Calculated properties

ωB97X-D3(BJ) gives the transition state of the gas-phase abstraction Ru(CH2CHCHCH2)(PhEt) + NH2 → Ru(cyclo[C(CHCH3)CHCHCHCHCH])(CH2CHCHCH2) + NH3 (doublet path; PhEt: ethylbenzene) a C···H separation in the bond undergoing cleavage of 1.28 angstrom, a C–H Mayer BO (bond being broken) of 0.56, a r_N–H (forming bond) of 1.31 angstrom and a N–H Mayer bond order (forming bond) of 0.51.
ωB97X-D3(BJ) predicts that the reactant complex of the gas-phase abstraction Sc(N(CH3)2)3 + CH3 → Sc(CH3NCH2)(N(CH3)2)2 + CH4 (doublet) has a length of the C–H bond that is cleaved in the reaction of 1.11 angstrom, a C-H Mayer bond order (bond broken by the reaction) of 0.94, a d(C–H) for the bond formed by the reaction of 2.92 angstrom and a Mayer bond order of the C–H bond formed in the reaction of 0.00.
ωB97X-D3(BJ) predicts that the product complex of the gas-phase abstraction Ni(Me-amd)2 + OH → Ni(CH3NC(CH3)NCH2)(Me-amd) + H2O (doublet; Me-amd: N,N'-dimethylacetamidinate) has a length of the C–H bond that is cleaved in the reaction of 3.36 angstrom, a C-H Mayer bond order (bond broken by the reaction) of 0.00, a d(O–H) for the bond formed by the reaction of 0.97 angstrom and a Mayer bond order of the O–H bond formed in the reaction of 0.98.
ωB97X-D3(BJ) gives the transition state of the gas-phase abstraction Cu(hfac)(vtms) + H → Cu(Si(CH2)(CH3)2(CHCH2))(hfac) + H2 (doublet path; hfac: hexafluoroacetylacetonate, vtms: vinyltrimethylsilane, SiC5H12) a C···H separation in the bond undergoing cleavage of 1.37 angstrom, a C–H Mayer BO (bond being broken) of 0.44, a d(H–H) of the forming bond of 0.94 angstrom and a forming H···H Mayer bond order of 0.52.